First-principles data

Task: estimate the GGA-PBEsol result for a Cl-on-C substitution in β-SiC (q = +2, 1 unpaired spin) (remark: from a small supercell, whose images affect the defect strongly).
Answer: nearest-neighbor Cl–Si distance (4 Si atoms) 2.30 Å and spring constant along the Cl–Si axis for each of the 4 nearest Si atoms 2.3 eV/Å²

Task: estimate the RPBE//rev-vdW-DF2 result for the reaction TiBr4* + Al* → TiBr3* + AlBr* on Al-terminated γ-TiAl(110) precovered with 17.5 Al per nm² (in-plane cell area 1.37 nm²).
Answer: energy barrier measured from the isolated adsorbed reactants 0.27 eV and coverage-induced shift of the transition-state energy from its clean-surface value, both relative to the gas phase 0.80 eV

Q: What does r2SCAN+rVV10 give for a C atom (in C7H9Mn; bonded to 3 C and Mn) of the adsorbed product of the step Si-H* + Mn(EtCp)2 → Si-Mn(EtCp)* + EtCpH on Si(100)-(2×1), with one H on each dimer atom (coverage 0.85 per nm²) (remark: the product may have lower forms)?
A: The length of the shortest carbon–carbon bond is 1.42 Å, the longest C-C bond distance is 1.50 Å, the bond distance R(C–Mn) is 2.35 Å and the perpendicular height above the outermost heavy atom of the adsorbate-free substrate is 4.0 Å.

Task: estimate the GGA-PBEsol result for La:Hf₀.₅Zr₀.₅O₂ in the antipolar Pbca phase, 12.5 cation% La, with compensating V_O on 3.12% of O sites (epitaxially strained to the (111) plane of the polar phase at -2% biaxial strain, in its own lowest-energy orientation, single Hf₁₄Zr₁₄La₄O₆₂ SQS) (remark: not checked against measurements).
Answer: shortest pseudocubic lattice parameter 5.035 Å, intermediate edge length of the pseudocubic cell 5.135 Å and largest pseudocubic lattice parameter 5.249 Å

Task: estimate the DD-PBE0 on HSE06 geometries result for Ni on Zr's site in monoclinic ZrO2 (P21/c) (charge -1, spin 1/2, about C1 symmetry, nucleus: Ni with 6 O at 1.86 to 2.19 Å, part of the defect and with the most spin).
Answer: Voronoi spin population of the atom 0.979 electrons

Q: What does r²SCAN give for a Ga atom (bonded to 5 O; 3.37 Å from the defect) at an O vacancy holding one H (charge -1; as H on metal; the missing O was bonded to 1 In and 2 Ga; nearest metals In at 1.8 Å, Ga at 1.8 Å, Ga at 2.4 Å, Ga at 3.2 Å and Ga at 3.3 Å) in amorphous mixed oxide of indium, gallium and zinc in the atomic proportions 1:4:1 (remark: not checked against measurements; a learned potential made the glass; metals trap two of the electrons, and in HSE06 such forms are almost never as stable as charge +1; without the cell's charged background, about 0.2 eV higher per unit of positive charge; with the core hole its sign may differ)?
A: The Ga 1s XPS binding energy shift (initial-state approximation) referenced to the mean of all Ga sites in the defect-free film is -0.19 eV and the initial-state ΔBE(Ga 1s) vs. the same atom without the defect is 0.17 eV.

Q: What does r2SCAN on HSE06 geometries give for the Na–Na complex (Na_Mg–Na_Mg) in rock-salt MgO (charge -1, spin 1/2, about C2v symmetry, nucleus: O with 4 Mg at 2.05 to 2.19 Å and 2 Na at 2.30 Å, with the most spin) (remark: HSE06, which gave the structure, may spread the hole too far)?
A: The ¹⁷O nuclear quadrupole coupling e²Qq/h is -8.83 MHz and the Voronoi spin population of the atom is 0.486 electrons.

Task: estimate the r²SCAN result for CuPd (Pm-3m) (in tension along [111], other stresses relaxed).
Answer: initial modulus of elasticity 240 GPa

Task: estimate the HSE result for the H–Sc complex (Hᵢ–Sc_Al) in wurtzite AlN (total spin moment of 0 μB in the +1 charge state and 1 μB in the 0 charge state, with a metastable structure in the 0 charge state) (remark: one charge is never the lowest (negative U)).
Answer: total mass-weighted distortion ΔQ (+1/0) 1.73 amu^½ Å and max. atomic displacement, +1/0 0.18 Å

Task: estimate the HSE result for the Si–C complex (Si_Al–C_O) in alpha-Al₂O₃ (R-3c, No. 167) (charge 0, spin 1/2, about C1 symmetry, nucleus: Al with 5 O at 1.87 to 2.05 Å and 1 C at 2.04 Å, 2.04 Å from the atom with the most spin).
Answer: aluminum-27 nuclear quadrupole coupling eQV_zz/h -6.13 MHz, nuclear quadrupole coupling asymmetry η 0.29, Voronoi spin population of the atom 0.037 electrons, s-projected spin magnetization within the atom's PAW sphere 0.008 electrons, local p-channel spin population (PAW-sphere projection) 0.013 electrons and d-orbital spin population in the atom's PAW sphere 0.007 electrons

Q: What does r²SCAN give for a suspended (110)-oriented film, 1.6 nm in thickness, of Ta₂Si (tantalum silicide) (I4/mcm, No. 140) (15 atomic layers thick, terminated on each side by Ta 0.75 Å above the next Si plane before relaxation, current in the [001] direction at 300 K) (remark: not checked against measurements)?
A: The ballistic conductance per unit width at E − E_F = -0.2 eV is 11.6 G₀/nm, the ballistic conductance per unit width at E − E_F = -0.1 eV is 13.2 G₀/nm, the ballistic conductance per unit width at E − E_F = +0.1 eV is 11.1 G₀/nm and the ballistic conductance per unit width at E − E_F = +0.2 eV is 9.97 G₀/nm.

Task: estimate the LAK on r2SCAN geometries result for an O atom (bonded to 4 In; 3.44 Å from the defect) at interstitial H (charge -1; as a hydroxyl; nearest metals Zn at 2.5 Å, In at 2.6 Å, In at 2.9 Å, In at 2.9 Å and In at 3.0 Å) in amorphous In-Zn mixed oxide with a molar In-to-Zn ratio of 5:1 (remark: such values missed their lab check; a learned potential made the glass; it may ionize in a larger cell; metals trap two of the electrons, and in HSE06 such forms are almost never as stable as charge +1).
Answer: C_Q(¹⁷O) -2.64 MHz